Simulation summary

Calculations on the initial uptake of isopropoxodimethylaluminium with no inhibitor on clean (110) surface of tungsten in comparison with amorphous SiO₂ bearing 4.1 OH per square nanometer (10 Pa precursor partial pressure) with transition-state theory on r2SCAN+rVV10 (no better than guessing on published processes) (remark: this method missed its lab check on sticking probabilities; first steps on ideal surfaces, not a film's selectivity; one patch of a glass that a learned potential made; the reference surface relaxed to a lower form; the slab has a lower form; this approach missed its lab check on selectivity; uptake on SiO2 may be too high; uptake on W(110) may be too high) yield a log10 of the uptake rate on W(110) over that on SiO2 (150 °C) of 0.0, a log10 of the uptake rate on W(110) over that on SiO2 (250 °C) of 0.0 and a log10 of the uptake rate on W(110) over that on SiO2 (350 °C) of 0.0.